{"compound": "hexagonal PtPb", "system": "(10-10) facet", "method": "GGA-PBE", "work function [eV]": 4.0}
{"compound": "SrSc4Si4", "space_group": "Pmmn, no. 59", "system": "(001) facet", "method": "r²SCAN", "work function [eV]": 2.5}
{"compound": "L12 ScAl3", "space_group": "Pm-3m", "system": "(111) surface", "method": "r2SCAN+rVV10", "work function [eV]": 4.4}
{"compound": "Ca2Pd3Ge", "space_group": "R-3m, no. 166", "system": "(10-11) facet", "method": "r²SCAN", "work function [eV]": 2.8}
{"compound": "PrNiSb", "space_group": "P63/mmc, no. 194", "system": "(0001) facet, nonmagnetic calculation", "method": "r²SCAN", "work function [eV]": 1.8}
{"compound": "Sc3PbO", "space_group": "Pm-3m", "system": "(110) surface", "method": "r²SCAN", "work function [eV]": 3.3}
{"compound": "ordered Mg0.75Zn0.25Pt", "space_group": "P4/mmm, no. 123", "system": "(001) facet", "method": "r²SCAN", "work function [eV]": 4.2}
{"compound": "TlCoS2", "space_group": "R-3m, no. 166", "system": "(0001) facet, nonmagnetic calculation", "method": "r2SCAN+rVV10", "work function [eV]": 3.5}